Calculated properties

Al6As5P (#157) / DFT-r2SCAN (remark: doubtful: it includes the strain energy of another functional's geometry) / energy of mixing from AlP and AlAs in the P63mc structure 2.006 meV/atom